First-principles data

a-Si0.55Al0.45O0.779N0.664 by r2SCAN (remark: a learned potential made the glass) -> static dielectric constant 7.506
a-(In2O3)0.538(SnO2)0.277(WO3)0.185 by r2SCAN (remark: a learned potential made the glass) -> static dielectric constant 19.370
amorphous Si20S53Te27 by r²SCAN+rVV10 (remark: a learned potential made the glass) -> static dielectric constant 9.43
a-(Al2O3)0.47(B2O3)0.31(Y2O3)0.22 by r2SCAN (remark: a learned potential made the glass) -> static dielectric constant 9.104
a-(Al2O3)0.852(TiO2)0.148 by r2SCAN (remark: a learned potential made the glass) -> static dielectric constant 9.144
a-Ge12Sb19Se69 by r2SCAN (remark: a learned potential made the glass) -> static dielectric constant 14.841
amorphous Zn39In37Hf24 oxide by r2SCAN (remark: a learned potential made the glass) -> static dielectric constant 16.297
a-Hf0.81Si0.19O1.085N0.61 by r2SCAN (remark: a learned potential made the glass) -> static dielectric constant 18.744